DFT results

formula  case  functional  DOS within ~0.4 eV of E_F [states/eV per atom]
platinum (Pt)  point defect Mo_Pt, 1 in every 27 substituted  DFT (PBEsol)  1.336